DFT (PBEsol) gives AgCuSn (Cc) a mean atomic volume of 17.2 Å3/atom. DFT (PBEsol) gives KRbNa2ZrTe4 (P2) a ⟨ε_∞⟩ of 4.359 and an orientationally averaged refractive index in the long-wavelength limit of 2.088.